MnFe2Zn6 (space group C2/m) by r²SCAN+SOC -> spin contribution to the magnetization 0.83 T
RbLi2CeI6 (space group R3) by r²SCAN+U -> mean Bader basin volume V_Bader of Rb 30.0 Å3, mean Bader basin volume V_Bader of Li 4.6 Å3, mean Bader basin volume V_Bader of Ce 23.2 Å3, mean Bader basin volume V_Bader of I 55.6 Å3
Al3N4Y (space group Cm) by r2SCAN meta-GGA -> 11 component of the elastic stiffness tensor in Voigt notation 262 GPa, 12 component of the elastic stiffness tensor in Voigt notation 107 GPa, 13 component of the elastic stiffness tensor in Voigt notation 121 GPa, 22 component of the elastic stiffness tensor in Voigt notation 299 GPa, 23 component of the elastic stiffness tensor in Voigt notation 109 GPa, 33 component of the elastic stiffness tensor in Voigt notation 282 GPa
MnO8P2Sr (space group C2/m) by r²SCAN+U -> electron effective mass m* 18.00 m_0
Ru2TaZn (space group Fm-3m) by r2SCAN meta-GGA -> unscreened free-electron (Drude) plasma energy 4.85 eV, lowest bulk plasmon energy 15.74 eV, solar-weighted absorptance of an optically thick sample 47 %, visible transmittance T_vis at a film thickness of 10 nm 18 %, mean imaginary dielectric constant ε₂ due to interband transitions at wavelengths of 800 to 2500 nm 14
Ni2Sn2Y (space group C2/m) by r2SCAN meta-GGA -> maximum ρλ over the transport axes 12.4 ×10⁻¹⁶ Ω m²
Mg5InGa4 (space group P4/mmm) by r2SCAN meta-GGA -> Ga 4p orbital occupancy per atom 2.8, centroid of the occupied Ga 4p PDOS (EF = 0) -3.07 eV
F6GaInV (space group P312) by r²SCAN+U -> shear modulus G 12.8 GPa, E 34.7 GPa, Poisson's ratio σ 0.36, theoretical density 3.95 g/cm3, bulk modulus −V(∂P/∂V) 36.6 GPa, AU 0.94
In3Ir2Nb3 (space group P-62m) by r2SCAN meta-GGA -> In 5p orbital occupancy per atom 2.2, centroid of the occupied In 5p PDOS (EF = 0) -3.59 eV
Cl3KTl2 (space group Immm) by r²SCAN+SOC -> hole-band spin splitting 0.00 meV, valence-band spin-splitting strength αv 0.00 eV Å, SOC-induced conduction-band spin splitting 0.00 meV, conduction band spin splitting parameter αc 0.00 eV Å
Ca3Cu4Sn7 (space group C2/m) by r2SCAN meta-GGA -> mean atoms-in-molecules (AIM) charge on Ca 1.38 e, mean atoms-in-molecules (AIM) charge on Cu -0.47 e, mean atoms-in-molecules (AIM) charge on Sn -0.32 e
GaRhRuV (space group P4mm), 99Ru Mössbauer resonance by r2SCAN meta-GGA -> Ru isomer shift relative to Ru metal -0.25 mm/s, electric quadrupole interaction parameter eQV_zz for ruthenium -0.13 mm/s, EFG Vzz (Ru) -1.70 ×10²¹ V/m², asymmetry parameter of the electric field gradient at Ru 0.00
Si3Ti2 (space group Fmmm) by r2SCAN meta-GGA -> interband part of Im ε(ω) at a photon energy of 0.5 eV 68, interband part of Im ε(ω) at a photon energy of 0.75 eV 46, interband part of Im ε(ω) at a photon energy of 1 eV 35, interband part of Im ε(ω) at a photon energy of 1.25 eV 31, interband part of Im ε(ω) at a photon energy of 1.5 eV 29, interband part of Im ε(ω) at a photon energy of 2 eV 19
Au6GaIn2 (space group P-3m1) by r2SCAN meta-GGA -> unscreened free-electron (Drude) plasma energy 5.54 eV, smallest eigenvalue of the unscreened plasma frequency tensor 5.01 eV, lowest bulk plasmon energy 10.41 eV, −ε1/ε2 at 633 nm 0.86, solar-weighted absorptance of an optically thick sample 33 %, visible transmittance T_vis at a film thickness of 10 nm 32 %
CaN3W (space group C2/m) by r2SCAN meta-GGA -> calculated smallest direct gap 0.92 eV, calculated E_gap with SO coupling 0.84 eV
GaGe5NiY2 (space group Amm2) by r2SCAN meta-GGA -> 11 component of the elastic stiffness tensor in Voigt notation 145 GPa, 12 component of the elastic stiffness tensor in Voigt notation 60.5 GPa, 13 component of the elastic stiffness tensor in Voigt notation 44.2 GPa, 22 component of the elastic stiffness tensor in Voigt notation 149 GPa, 23 component of the elastic stiffness tensor in Voigt notation 57.4 GPa, 33 component of the elastic stiffness tensor in Voigt notation 184 GPa